Na₄NiPtSe₄ (No. 8) by GGA-PBEsol (remark: doubtful) → orientationally averaged electronic relative permittivity ε_r,∞ 8.582, static refractive index n(0) averaged over directions 2.929
BiSeO3Cl (P212121), Te substituting for Se, 1 in 4 by AM05 → theoretical max. energy gap near E_F 3.414 eV, theoretical gap between the highest occupied and lowest unoccupied levels 3.414 eV
Fe3Al4 (I4/mmm), (100) surface, 5.9 Å film by GGA-PBEsol → vacuum work function 4.09 eV
CaCu2As2 (P4/nmm) by HSE06 → electronic DOS in a window of about ±0.2 eV centered on the Fermi energy 0.231 states/eV per atom
Zr4NiCu (I422), neutral Zr-on-Ni antisite, 24-atom cell, from the pure elements by GGA-PBEsol → defect formation enthalpy ΔH_f 1.96 eV
(112̄0)-oriented ZrCrAlC surface (No. 187), 7.7-Å-thick slab by BLYP (remark: doubtful) → magnetic moment per atom 0.20 μB/atom
(100)-oriented Mg₂IrSi₂ surface (No. 127), 9.3-Å-thick slab by r2SCAN+SOC → electronic DOS in a window of about ±0.2 eV centered on the Fermi energy 0.387 states/eV per atom
CaCuAs (No. 189) by GGA-PBEsol → wavenumber of the lowest-lying optical phonon at the Brillouin zone centre (negative if imaginary) 94.36 cm^-1
Li₇TaO₆ (No. 146), substitutional Co impurity at the Li site (Co_{Li}) (site 1 of 3), site fraction 1/14 by r²SCAN → net μ_spin per cell 2 μ_B, maximum atom-resolved spin moment 1.926 μ_B
(001)-oriented PtPS surface (No. 198), 11.6-Å-thick slab by GGA-PBEsol → electron affinity 5.08 eV
Ni₅GeAs (No. 123), neutral Ge monovacancy (V_{Ge}), cell size N_atoms = 28 by GGA-PBEsol (remark: doubtful: the average over energy may be far from the value at the Fermi level itself, and can even change the other way) → electronic DOS in a window of about ±0.4 eV centered on the Fermi energy 0.571 states/eV per atom
(112̄0)-oriented LuScO₂ surface (No. 166), 5.2-Å-thick slab by HSE06 (remark: doubtful: so small a gap may close between the k-points) → theoretical electronic band gap 0.06 eV
MgLa₂Co₂ (No. 127) by PET-OMat-S (machine-learned potential) → ΔE_f -0.06 eV atom⁻¹
(101̄0)-oriented Cs₂PbF₆ surface (No. 164), 11.1-Å-thick slab by r2SCAN+SOC → ionisation energy 7.80 eV
Y2FeCo3Si4 (P-4m2), neutral Co vacancy (site 3 of 3), 40-atom cell, from the pure elements by GGA-PBEsol → defect formation enthalpy ΔH_f 1.95 eV
VSnSSe₃ (No. 6), two-dimensional crystal, 2-layer stack by r²SCAN (remark: doubtful) → degree of spin polarisation around E_F 56.12 %
(100)-oriented Y₃Ag₈ surface (No. 12), 9.1-Å-thick slab by HISS (remark: doubtful: it includes the strain energy of another functional's geometry) → surface formation energy 1.09 J m⁻²
TaRu₂Pt (No. 123), neutral antisite Ta on the Pt sublattice (Ta_{Pt}), cell size N_atoms = 32 by HSE06 → electronic DOS in a window of about ±0.4 eV centered on the Fermi energy 0.486 states/eV per atom
ordered W₀.₅Mo₀.₅STe, neutral S monovacancy (V_{S}) (next to 2 Mo and 1 W) in a sheet, cell size N_atoms = 36 by r²SCAN (remark: doubtful) → ionisation energy 4.24 eV
Ge₂Si (No. 4), neutral Li interstitial defect (Liᵢ), Si-rich case, periodic cell with 24 atoms by optB88-vdW (remark: doubtful: it includes the strain energy of another functional's geometry) → defect formation enthalpy ΔH_f 0.51 eV
ordered Cd₀.₂Hg₀.₈S₀.₅Se₀.₅ (No. 1), substitutional Cl impurity at the Se site (Cl_{Se}) (site 2 of 5), site fraction 1/10 by LDA → theoretical gap between the highest occupied and lowest unoccupied levels 0.000 eV
Ti₈N₃O (No. 12), substitutional Se impurity at the N site (Se_{N}) (site 1 of 2), site fraction 1/9 by HSE06 → electronic DOS in a window of about ±0.4 eV centered on the Fermi energy 0.427 states/eV per atom
(101)-oriented NaTlO₂ surface (No. 141), 8.5-Å-thick slab by HSE06 (remark: doubtful: it includes the strain energy of another functional's geometry) → surface formation energy 0.49 J m⁻²
(100)-oriented HfMoO₄ surface (No. 65), 6.7-Å-thick slab by PBEsol+DMFT → theoretical electronic band gap 0.00 eV
β-Al₂TiO₅ by optB86b-vdW → theoretical max. energy gap near E_F 3.106 eV, theoretical gap between the highest occupied and lowest unoccupied levels 3.106 eV
ferruccite (NaBF4) (Cmcm), (100) surface, 6.8 Å film by optB88-vdW → surface formation energy 0.25 J m⁻²
Au₃In, thin film exposing the (001) face, film thickness ~10 Å by GGA-PBEsol → lattice constant a 4.713 angstrom, unit-cell parameter b 5.925 angstrom, mean distance to the closest neighbouring atom 2.811 angstrom, z_max − z_min of the atomic positions 8.299 angstrom
Hf₃S₂Se₂Te₂ (No. 5), two-dimensional crystal, 2-layer stack by mBEEF → hole conductivity effective mass (directional harmonic mean) 0.214 m_e
NbTi₂SnS₈ (No. 5), two-dimensional crystal, 3-layer stack by HSE06+D3(BJ) → electronic DOS in a window of about ±0.2 eV centered on the Fermi energy 0.260 states/eV per atom
Ti3MoC3 (Cmcm), (001) surface, 4.3 Å film by BEEF-vdW → vacuum work function 4.09 eV
(110)-oriented TiCo₂Al₃ surface (No. 123), 7.9-Å-thick slab by GGA-PBEsol → surface formation energy 2.23 J m⁻²
(010)-oriented CuMnBiSe₃ surface (No. 11), 5.9-Å-thick slab by r²SCAN (remark: not the ground state) → magnetic moment per atom 0.61 μB/atom